Calculated properties

Calculations on a He interstitial in Ti2Pt3AuAl14 (space group No. 107) with r2SCAN (remark: in a cell of 40 atoms) yield an interstitial helium binding energy of -1.13 eV and a relaxation volume Ω_rel of an interstitial helium atom of 4.0 Å³.

Calculations on ScAlTe3 (space group No. 36) with r2SCAN yield a mass density of 4.63 g/cm3, a decomposition energy (negative if stable) of 1 meV per atom and a cohesive energy per atom of 3.89 eV atom⁻¹.

With r2SCAN+rVV10, we obtain for the (100) surface of GeTa2O6 (space group C2/c) an E_surf of 0.57 J/m2.

Calculations on TaFe2Be3 (space group No. 191) with PBEsol yield a volume per atom of 10.3 Å3/atom.

With r2SCAN, we obtain for SnB4O7 (space group No. 13) a modulus of elasticity in shear of 27 GPa and a modulus of elasticity in tension of 68 GPa.

Calculations on FeNi3Pd2 (space group No. 12) with r2SCAN yield a mass density of 9.88 g/cm3, a decomposition energy (negative if stable) of 100 meV per atom, a cohesive energy per atom of 4.48 eV atom⁻¹ and an electronic DOS g(E_F) of 0.80 per eV per atom.

Calculations on the (010) surface of NiCuZn2 (space group Pmmn) (no spin) with r2SCAN yield an E_surf of 1.41 J/m2.

With r2SCAN, we obtain for the (221) face of Pt2CuAl (space group No. 123) a workfunction of 4.77 eV.